First-principles data

Task: estimate the HSE06 result for SnAgMg in F-43m.
Answer: DOS within ~0.2 eV of E_F 0.314 states/eV per atom and mean Fermi speed 11.28 10⁵ m/s